DFT results

r2SCAN meta-GGA predicts that a Ga atom (bonded to 4 O; 3.89 Å from the defect) at an O vacancy holding one H (charge -1; as H on metal; the missing O was bonded to 1 Ga and 3 Zn; nearest metals Zn at 2.0 Å, Ga at 2.2 Å, Zn at 2.5 Å, Zn at 2.5 Å and Zn at 2.7 Å) in low-density amorphous InGaZnO4 (5.53 g/cm³) (remark: such values missed their lab check; a learned potential made the glass; it may ionize in a larger cell; metals trap two of the electrons, and in HSE06 such forms are almost never as stable as charge +1) has a ⁷¹Ga NMR quadrupolar coupling parameter C_Q of 12.3 MHz and a quadrupole asymmetry parameter η of 0.81. LAK on r2SCAN geometries gives a Ga atom (bonded to 4 O; 3.57 Å from the defect) at an O vacancy holding one H (charge +1; as H on metal; the missing O was bonded to 2 Ga and 2 Zn; nearest metals Zn at 1.8 Å, Zn at 2.0 Å, Ga at 2.5 Å, Zn at 3.0 Å and Ga at 3.0 Å) in Ga-Zn-O in the amorphous phase (Ga:Zn at. ratio 1:1) (remark: such values missed their lab check; a learned potential made the glass) a ⁷¹Ga NMR quadrupolar coupling parameter C_Q of -13.1 MHz. r2SCAN meta-GGA predicts that a Ga atom (bonded to 5 O; 3.73 Å from the defect) at interstitial H (charge -1; as H on metal; nearest metals Ga at 1.6 Å, Ga at 2.3 Å, Ga at 2.6 Å, Ga at 2.7 Å and Ga at 3.1 Å) in amorphous Ga2O3 (remark: such values missed their lab check; a learned potential made the glass; usually not the lowest form at this charge; includes a lasting rearrangement of the glass) has a ⁷¹Ga NMR quadrupolar coupling parameter C_Q of -17.5 MHz and a quadrupole asymmetry parameter η of 0.48. r2SCAN meta-GGA predicts that a Ga atom (bonded to 5 O at 1.83 to 2.12 Å) in In-Ga-O in the amorphous phase (In:Ga at. ratio 1:1) (defect-free, quenched sample 2) (remark: such values missed their lab check; a learned potential made the glass) has a ⁷¹Ga NMR quadrupolar coupling parameter C_Q of -24.2 MHz and a quadrupole asymmetry parameter η of 0.43.